Computed values

Formula, Space group, Theory, Remark, Energy of mixing from CuSnSb and AgSnSb in the P3m1 structure [meV/atom]
Cu2AgSn3Sb3, No. 146, r2SCAN-L, doubtful: it includes the strain energy of another functional's geometry, 15.57